Simulation summary

## Rb₂PI₅ (I4mm)
PBEsol+D3(BJ) results
formation energy: -1.15 eV per atom

## Zn₃Cd₂SSe₄ (R3m)
r2SCAN meta-GGA results
formation energy: -0.81 eV per atom

## AlNiTa (Imma)
optPBE-vdW results
formation energy: -0.44 eV per atom

## InSnBr3 (C2/m)
HSE06 hybrid DFT results
formation energy: -0.81 eV per atom

## AgCuZrMg (F-43m)
DFT-LDA results
formation energy: -0.16 eV per atom

## W₂HfC₂ (R-3m)
optB88-vdW results
remark: doubtful: it includes the strain energy of another functional's geometry
formation energy: -0.49 eV per atom

## VOsPt2 (P4/mmm)
r2SCAN meta-GGA results
formation energy: -0.34 eV per atom

## In₃AuSr₂ (Cm)
DFT-LDA results
remark: doubtful: it includes the strain energy of another functional's geometry
formation energy: -0.60 eV per atom